Calculated properties

hydroxylated monoclinic ZrO2(-111) surface (4.5 bridging OH/nm²), N atom (in C9H17N2O3Zr; bonded to 2 C and Zr, and to Zr of the surface; one of 2 alike) of the adsorbed product of the step O-Zr(C5H5)(NMe2)2* + O3 → O-Zr(C5H5)(NMe2)(NMeCH2-OOOH)* (earlier: ZrCp(NMe2)3 binds at O-H and loses NMe2 as HNMe2), coverage 0.75 per nm² by r²SCAN+rVV10 (remark: the product may have lower forms) -> length of the shortest nitrogen–carbon bond 1.43 Å, longest N–C bond 1.47 Å, internuclear distance of the nitrogen-zirconium bond 2.34 Å, adsorbate–surface N–Zr bond length 2.43 Å, Δz above the uppermost heavy atom of the adsorbate-free surface 0.9 Å
amorphous Ta2O5 with 4.7 OH per nm², N atom (in C4H12N2Ti; bonded to 2 C and Ti; one of 2 alike) of the adsorbed product of the step O-H* + O-Ti(NMe2)3* → (O)2Ti(NMe2)2* + HNMe2 (earlier: Ti(NMe2)4 binds at O-H and loses NMe2 as HNMe2), coverage 0.79 per nm² by r²SCAN+rVV10 (remark: one small patch, and a learned potential made the glass; the surface is metastable, as it has a lower form; the product may have lower forms) -> length of the shortest nitrogen–carbon bond 1.44 Å, longest N–C bond 1.45 Å, internuclear distance of the nitrogen-titanium bond 1.89 Å, Δz above the uppermost heavy atom of the adsorbate-free surface 0.3 Å
GaAs(110) (clean surface), N atom (bonded to 2 C and Si, and to Ga of the surface) of intact adsorbed SiH(NMe2)3, coverage 0.74 per nm² by r²SCAN+rVV10 -> length of the shortest nitrogen–carbon bond 1.48 Å, longest N–C bond 1.49 Å, internuclear distance of the nitrogen-silicon bond 1.85 Å, adsorbate–surface N–Ga bond length 2.14 Å, Δz above the uppermost heavy atom of the adsorbate-free surface 1.7 Å
H-terminated Ge(100)-(2×1) (one H per dimer atom), N atom (in C6H18N3Zr; bonded to 2 C and Zr; one of 3 alike) of the adsorbed product of the step Ge-H* + Zr(NMe2)4 → Ge-Zr(NMe2)3* + HNMe2, coverage 0.78 per nm² by r²SCAN+rVV10 (remark: the product may have lower forms) -> length of the shortest nitrogen–carbon bond 1.44 Å, longest N–C bond 1.45 Å, internuclear distance of the nitrogen-zirconium bond 2.02 Å, Δz above the uppermost heavy atom of the adsorbate-free surface 3.6 Å
Mo(110), with half a layer of O in threefold hollows (2×1), N atom (bonded to 2 C and Hf, and to Mo of the surface; one of 2 alike) of intact adsorbed Hf(NEtMe)4, coverage 0.55 per nm² by r²SCAN+rVV10 (remark: at best metastable, as a reacted form is lower) -> length of the shortest nitrogen–carbon bond 1.47 Å, longest N–C bond 1.49 Å, internuclear distance of the nitrogen-hafnium bond 2.32 Å, adsorbate–surface N–Mo bond length 2.42 Å, Δz above the uppermost heavy atom of the adsorbate-free surface 1.3 Å
fluorinated (-111) surface of monoclinic HfO2 with 18.3 F atoms per nm², N atom (bonded to 2 C and Hf, and to Hf of the surface) of intact adsorbed HfCp(NMe2)3, coverage 0.76 per nm² by r²SCAN+rVV10 (remark: the surface is metastable, as it has a lower form; a bond of the surface opens) -> length of the shortest nitrogen–carbon bond 1.48 Å, longest N–C bond 1.50 Å, internuclear distance of the nitrogen-hafnium bond 2.32 Å, adsorbate–surface N–Hf bond length 2.12 Å, Δz above the uppermost heavy atom of the adsorbate-free surface 1.9 Å
bare InP(110), N atom (in C6H18N3Sn; bonded to 2 C and Sn, and to In of the surface; one of 2 alike) of reacted Sn(NMe2)4 (split into C6H18N3Sn (on In) and C2H6N (on P)), coverage 0.68 per nm² by r²SCAN+rVV10 (remark: other products may be lower) -> length of the shortest nitrogen–carbon bond 1.47 Å, longest N–C bond 1.48 Å, internuclear distance of the nitrogen-tin bond 2.36 Å, adsorbate–surface N–In bond length 2.23 Å, Δz above the uppermost heavy atom of the adsorbate-free surface 1.9 Å
pristine (010) facet of Pnma NiSi (smallest lattice constant b), N atom (bonded to 2 C and Hf, and to Si of the surface; one of 2 alike) of intact adsorbed Hf(NEtMe)4, coverage 0.44 per nm² by r²SCAN+rVV10 (remark: the thin slab distorts; the surface is metastable, as it has a lower form) -> length of the shortest nitrogen–carbon bond 1.48 Å, longest N–C bond 1.50 Å, internuclear distance of the nitrogen-hafnium bond 2.26 Å, adsorbate–surface N–Si bond length 1.93 Å, Δz above the uppermost heavy atom of the adsorbate-free surface 2.0 Å